{"compound": "Au8CuIn2", "space_group": "Immm", "system": "(001) surface, 17.7 Å film", "method": "r2SCAN meta-GGA", "surface energy per unit area [J m⁻²]": 0.85}
{"compound": "TiRu₃O₈", "space_group": "P2/m, monoclinic", "system": "neutral Ti antisite on the Ru site (Ti_{Ru}) (site 2 of 2), 48-atom simulation cell, with respect to the elemental phases", "method": "DFT (PBEsol)", "defect formation enthalpy ΔHf [eV]": -5.26}